MnCr2B2 in P4/mbm by MACE-MPA-0 (machine-learned potential) (remark: not the ground state) -> volume 8.8 Å³/atom
AsSbSTe2 in R3m, under 2 GPa pressure by PBE+D3(BJ) -> volume 25.4 Å³/atom